Simulation summary

Compound & Symmetry & Functional & Remark & Result \\
\hline
LaYAu & Amm2, orthorhombic & DFT (r2SCAN) & metallic, and in good metals electrons carry most of the heat & ratio of bulk modulus to shear modulus 3.02; v_l 3.15 km s⁻¹; transverse wave speed c_T 1.51 km s⁻¹; average speed of sound 1.70 km s⁻¹; Θ_D 165 K; glass limit of κ_lat 0.36 W/m·K \\
K2CrBr4 & P4/mmm, tetragonal & hybrid DFT (HSE06) & - & max. abs. magnetic moment per Cr atom (within atomic spheres) 3.52 Bohr magnetons \\